When C in place of one Si atom in the top plane of the Ni/Si-terminated NiSi(010) surface (axes b < a < c) is calculated with r²SCAN+rVV10 on rescaled rev-vdW-DF2 geometries (remark: the same calculation in rev-vdW-DF2 missed its lab check on pure metals), the substitution energy E_subst with CH₄ gas minus 2 H₂ as the C source and solid Si as the Si sink is 3.65 eV and the E_seg (vs. equivalent site 5.0 Å deep, negative when this site is preferred) is -0.73 eV. We ran PBEsol on HSE06 geometries on B on Si's site next to interstitial H in beta-Si3N4 (space group P63/m) (charge -1, spin 1/2, about C1 symmetry, nucleus: N with 1 B at 1.62 Å and 2 Si at 1.73 Å, 2.35 Å from the atom with the most spin) (remark: this charge is never the stable one) and found that its ¹⁴N Fermi contact hyperfine constant is 5.26 MHz, its axial part b of the ¹⁴N hyperfine interaction (A∥ = a_iso + 2b) is 4.34 MHz, its C_Q(¹⁴N) is -2.15 MHz and its net spin within the atom's Voronoi cell is 0.076 electrons. We ran detailed balance with unit sticking on rev-vdW-DF2 on SiCl3N(C(CH3)(NCH(CH3)2))(CH(CH3)2) adsorbed on Co/Si-terminated CoSi(100) (remark: this method missed its lab check on binding energies; a lower, chelated state may have been missed) and found that its log₁₀ of the desorption rate coefficient in s⁻¹ at 200 °C is 9.6, its log₁₀ of the desorption rate coefficient in s⁻¹ at 300 °C is 11.2 and its log₁₀ of the desorption rate coefficient in s⁻¹ at 400 °C is 12.2. We ran r²SCAN-D4//ωB97X-D3(BJ) on the gas-phase adduct of PtCl₂(CO)₂ with CH₃OH preceding oxidative addition to form PtH(CH₃O)Cl₂(CO)₂ (multiplicity = 1) (remark: not checked against measurements) and found that its enthalpy relative to the separated reactants at 298 K is -23.9 kJ mol⁻¹. We ran PBE0-D3(BJ)//ωB97X-D3(BJ) on the gas-phase dissociation c-C4H2F6 → C4HF6 (SMILES FC1(F)[CH]C(F)(F)C1(F)F) + H (parent molecule: 1,1,2,2,3,3-hexafluorocyclobutane) (remark: not checked against measurements) and found that its bond strength (BDE, 0 K) is 4.26 eV. We ran LAK on r²SCAN geometries on an O atom (bonded to 3 In and 1 Ga; 2.49 Å from the defect) at interstitial H (charge -1; as H on metal; nearest metals In at 1.8 Å, In at 2.1 Å, Ga at 2.9 Å, In at 3.0 Å and Ga at 3.4 Å) in amorphous InGaZnO_x (In/Ga/Zn molar ratio 2/3/1) (remark: such values missed their lab check; a learned potential made the glass; usually not the lowest form at this charge) and found that its NQCC C_Q for ¹⁷O is -2.38 MHz. When gaseous NiF(OH) (name: fluoro(hydroxo)nickel) is calculated with binary-encounter-Bethe (BEB) theory on Hartree-Fock orbitals with an ωB97M-V threshold (remark: not checked against measurements; Hartree-Fock's electronic state may differ from DFT's), the total cross section for ionization by electron impact at 12 eV is 0.0492 Å², the total cross section for ionization by electron impact at 15 eV is 0.320 Å², the total cross section for ionization by electron impact at 20 eV is 1.18 Å², the total cross section for ionization by electron impact at 30 eV is 2.80 Å², the total cross section for ionization by electron impact at 50 eV is 4.51 Å² and the total cross section for ionization by electron impact at 70 eV is 5.24 Å². When a pair of neutral Ti and Te atoms in vacuum (most stable electronic state found, E = 0 for the dissociated atoms) is calculated with scalar-relativistic CCSD(T) (remark: not checked against measurements; less sure, as one determinant describes the pair poorly), the interaction energy at a separation of 1.3 Å is 51.97 eV and the interaction energy at a separation of 1.4 Å is 34.97 eV. We ran LAK on r²SCAN geometries on an O atom (bonded to 2 In and 1 Zn; 3.31 Å from the defect) at an O vacancy (charge 0; the missing O was bonded to 2 In and 1 Ga; nearest metals In at 1.4 Å, Ga at 1.7 Å, In at 2.2 Å, Ga at 3.7 Å and Ga at 3.7 Å) in amorphous InGaZnO₄ (remark: such values missed their lab check; a learned potential made the glass) and found that its NQCC C_Q for ¹⁷O is 4.55 MHz. We ran rev-vdW-DF2 on *SiH₃N(CH₃)₂ → *SiH₂N(CH₃)₂ + *H over Mo(321) (remark: it probably has a faster way to split) and found that its Si-H separation at the saddle point for the dissociating bond is 2.11 Å, its ν‡ (magnitude of the imaginary frequency, fixed slab) is 488 cm⁻¹, its q_ads(TS), net Bader charge is -0.84 e and its zero-point energy correction to the forward activation energy is -0.05 eV. We ran r²SCAN-D4//ωB97X-D3(BJ) on the gas-phase dissociation Hmmp → CH3OCH2C(CH3)OH + CH3 (parent molecule: 1-methoxy-2-methyl-2-propanol) (remark: not checked against measurements) and found that its bond strength (BDE, 0 K) is 3.20 eV. When *CH₃CH(CH)NC(CH₃)O → *CH₃CH(C)NC(CH₃)O + *H over Co(0001) is calculated with rev-vdW-DF2 (remark: not checked against measurements), the energy of reaction with all species adsorbed separately is -0.13 eV.